DFT results

DFT-r2SCAN gives an ordered alloy with Mn on 1 of 8 Al sites in AlN (P63mc) (wurtzite-type, modeled with an uncharged Al7MnN8 cell in space group P3m1) a mean lattice constant a (of the host's cell) of 3.132 Å, a mean lattice constant c (of the host's cell) of 4.975 Å, a magnetic moment of Mn of 3.59 μB and a volume change per Mn atom (from the pure host) of 2.9 Å³.
PBEsol on rescaled r2SCAN geometries (VASP) gives interstitial B at the intrinsic stacking fault on (111) in Ru (Fm-3m) (vs. its ground-state site in the bulk crystal) (remark: not checked against measurements) a site energy (2.3 Å from the fault's middle, beside 6 Ru) of 0.912 eV and a site energy (4.3 Å from the fault's middle, beside 6 Ru) of 0.072 eV.
HSE06-D3(BJ)//r2SCAN+rVV10 predicts that the reaction SiMe3(NMe2) → SiMe3* + NMe2* (SiMe3(NMe2) = (dimethylamino)trimethylsilane) on clean, unfunctionalized surface of amorphous HfO2 (surface cell area 1.19 nm²) (remark: not checked against measurements; one patch of a glass that a learned potential made) has a reaction energy (from the separated reactants to the adsorbed products, with the surface annealed) of -2.84 eV.
PBE0-D3(BJ) on r2SCAN+rVV10 geometries predicts that the reaction Al-O + H2O → Al-OH + H-O of one molecule with one Al-O bond in Al3O3N glass (one representative 1.72 Å bond, attacked Al coordinated by 3 O and 1 N, leaving O by 3 Al at 109° and 144° to that bond) (remark: barely checked against measurements; a learned potential made the glass; other bonds change too; probably about 0.2 eV too low, to judge by coupled cluster on molecules; the search is unsure in glasses with a metal; includes the molecule's move from another atom, where it may react more easily; the attacked bond doesn't fully break) has an activation barrier (from the molecule's lowest state beside the bond) of 0.31 eV.
r2SCAN+rVV10 predicts that one rhenium atom on an unsupported 1H-phase MoS2 monolayer with one sulfur vacancy on the upper side (transition state for permeation through the layer) has a deformation energy of the sheet of 7.06 eV.
HSE06 on r2SCAN+rVV10 geometries gives Sr-doped tetragonal ZrO2 (P42/nmc, 6.25% cation substitution, 3.12% of O sites vacant for charge compensation) with dopants sequentially filling adjacent cation planes perpendicular to the b axis of the polar phase (no applied stress or strain, modeled with a Zr30Sr2O62 cell) (remark: the same calculation in r2SCAN+rVV10 missed its lab check) an energy relative to the polar Pca21 phase of -16.6 meV per formula unit.
r2SCAN-D4//ωB97X-D3(BJ) gives Cl⁺ fragment ion production via e⁻ + CoCl(NH2) → Co(NH2) + Cl⁺ + 2e⁻ in the gas phase (remark: not checked against measurements; an electronic state is unsure) a thermochemical threshold energy at 0 K of 17.61 eV.
transition-state theory on optB88-vdW//r2SCAN+rVV10 gives p-toluidine adsorbed on methylated amorphous SiO2 (a model of SiOCH), with 2.8 Si-CH3 and 1.4 OH per nm² (1.45 nm² cell, gas at 10 Pa) (remark: not checked against measurements; one patch of a glass that a learned potential made; the slab may have a lower form) a log10 of the equilibrium fractional coverage by the intact molecule, ignoring reactions (250 °C) of -2.8.
PBE0-D3(BJ)//ωB97X-D3(BJ) predicts that the gas-phase dissociative electron attachment e⁻ + MoOCl(OiPr) → MoO(OiPr)⁻ + Cl (remark: not checked against measurements) has a thermochemical threshold energy at 0 K of 3.54 eV.
transition-state theory on HSE06-D3(BJ)//r2SCAN+rVV10 predicts that (tert-butyl)phosphine adsorbed on bare Si(100) slab with buckled Si–Si dimers in p(2×2) periodicity (surface cell area 1.18 nm²) (remark: not checked against measurements) has a Arrhenius activation energy of molecular desorption (250 °C) of 1.87 eV, a log10 of the rate constant of molecular desorption in s⁻¹ (150 °C) of -5.1, a log10 of the rate constant of molecular desorption in s⁻¹ (250 °C) of -0.8, a log10 of the rate constant of molecular desorption in s⁻¹ (350 °C) of 2.1 and a log10 of the rate constant of molecular desorption in s⁻¹ (450 °C) of 4.2.
DLPNO-CCSD(T)/CBS//B3LYP-D4 plus ωB97M-V/SMD solvation with no outer waters predicts that the aqueous ligand exchange [In(H2O)6]³⁺ + C3H2O4²⁻ → [In(C3H2O4)(H2O)4]⁺ + 2 H2O (ligand, in any protonation state: malonate) (remark: the same calculation in ωB97M-V/SMD missed its lab check; the method's mean absolute error on like measurements is 9.5 log units) has a log10 of the binding constant at 25 °C of 23.4.
DFT-r2SCAN predicts that slip by 1/3[2-1-10] on (01-11) in AuSn (P63/mmc) (interplanar spacing 1.30 Å at the slip plane) has a slip vector length of 4.354 Å.
transition-state theory on r2SCAN+rVV10 predicts that bis(cyclopentadienyl)cobalt adsorbed on a full inhibitor layer of acetylacetone (enol) (bound by Hacac → C5H7O2* + ½ H2; 2.7 per nm²), less one molecule per cell, on clean Co(0001) (1.47 nm² slab cell, gas phase at 10 Pa) (remark: not checked against measurements; with estimated vibrations) has a log10 of the equilibrium fractional coverage by the intact molecule, ignoring reactions (250 °C) of -4.1.
RPBE + a Boltzmann size-effect model predicts that CuAu3 (Pm-3m) (averaged over orientations, single crystal with fully diffuse surfaces) (remark: not checked against measurements; its bulk resistivity comes from a calculation that missed its lab check) has a thin-film resistivity at 295 K (5 nm thick) of 14.5 μΩ cm, a thin-film resistivity at 295 K (10 nm thick) of 10.1 μΩ cm, a thin-film resistivity at 295 K (20 nm thick) of 7.73 μΩ cm and a thin-film resistivity at 295 K (50 nm thick) of 6.17 μΩ cm.
r2SCAN+rVV10 on rev-vdW-DF2 geometries predicts that an ordered monolayer of the phosphonic acid C8H19O3P (R-PO(OH)2 → RPO3* + H2, R = octyl) on clean Au(111) (4.58 molecules/nm², 1 per cell) (remark: not checked against measurements; without the herringbone reconstruction) has a reaction energy per molecule (from the uncoated surface and the gas, negative if favourable) of 0.61 eV and a work function of the uncoated surface of 5.25 eV.
DFT-r2SCAN gives an O atom (bonded to 1 In, 1 Ga and 1 Zn; 3.55 Å from the defect) at an O vacancy (charge +2; the missing O was bonded to 2 In and 2 Zn; nearest metals Zn at 2.2 Å, Zn at 2.4 Å, In at 2.5 Å, In at 2.7 Å and Ga at 2.9 Å) in In-Ga-Zn oxide (amorphous, 2:1:1 metal atomic ratio) (remark: such values missed their lab check; a learned potential made the glass; includes a lasting rearrangement of the glass) a quadrupole coupling C_Q of ¹⁷O of 5.60 MHz and a field-gradient asymmetry η of 0.49.
optB88-vdW//PBE0-D3(BJ) predicts that the gas-phase reaction Mo(CH2CHCH2)4 → Mo(CH2CHCH2)2 + CH2CHCH2CH2CHCH2 (remark: not checked against measurements; a ground state's spin is unsure) has a reaction enthalpy at 298 K of 236.8 kJ/mol.
DFT-PBEsol gives randomly placed Rh vacancies in RhSi (P213) (defect-to-lattice-site ratio 6.2:100, corresponding to 12% of the rhodium positions) a shortest distance from Rh to the nearest Rh of 2.78 Å, a shortest distance from Rh to the nearest Si of 2.33 Å and a shortest distance from Si to the nearest Si of 2.45 Å.
optB88-vdW//rev-vdW-DF2 predicts that atomic Br adsorbed on Mo(110) precovered with 10.7 O per nm² (1.12 nm² cell) (remark: the same calculation in rev-vdW-DF2 missed its lab check on clean surfaces; the layer has a lower arrangement that the search missed) has an adsorption energy (negative if bound) of -3.57 eV and a change in adsorption energy from the clean surface (positive if weaker) of 0.45 eV.
DFT-r2SCAN predicts that In on Zn's site at the threading mixed (a+c) dislocation in ZnO (P63mc) (Burgers vector 1/3⟨11-23⟩, line along [0001], glide plane (1-100), lowest core structure found, one defect per 10.4 Å of line) has a distance from In to its nearest atom (at the core, charge +1) of 2.09 Å, a Löwdin charge of In (at the core, charge +1) of 0.96 e, a distance of its best site from the core's centre (charge +1) of 1.0 Å and an excess Voronoi volume of its best site in the clean core (charge +1) of -8.4 %.
ωB97M-V//ωB97X-D3(BJ) predicts that gaseous Rh(N2)⁺ (cation of: (dinitrogen)rhodium) has a ground-state spin multiplicity of 3.
a collision-limit estimate on ωB97M(2)//PBE0-D3(BJ) predicts that the gas-phase reaction PPhCl2 → PCl2 + Ph (remark: not checked against measurements) has a log10 of an upper bound on the high-pressure rate constant in s⁻¹ (200 °C) of -18.5, a log10 of an upper bound on the high-pressure rate constant in s⁻¹ (300 °C) of -11.9 and a log10 of an upper bound on the high-pressure rate constant in s⁻¹ (400 °C) of -7.2.
DFT (LDA) gives wurtzite AlN with Sc on 27.1% of the cation sites ((0001) film at 0% biaxial strain, one quasi-random Al35Sc13N48 cell, uniform polarization reversal through the layered hexagonal structure) (remark: the same calculation in r2SCAN+rVV10 missed its lab check; real films switch at far lower fields) an intrinsic coercive field from the path's steepest slope (forward) of 22.9 MV/cm and an intrinsic coercive field from the path's steepest slope (backward) of 22.6 MV/cm.
scalar-relativistic r2SCAN predicts that an isolated pair of neutral C and Sb atoms (lowest electronic state found, spin-unrestricted) has an expectation value of S² (0.5 Å apart) of 0.75, an expectation value of S² (0.6 Å apart) of 0.75, an expectation value of S² (0.7 Å apart) of 0.75, an expectation value of S² (0.8 Å apart) of 0.75, an expectation value of S² (0.9 Å apart) of 0.75 and an expectation value of S² (1 Å apart) of 0.76.